First-principles data

* Sn$_{2}$Ti$_{6}$O (I4/mmm): DFT-r2SCAN DOS(E$_{F}$) 0.70 per eV per atom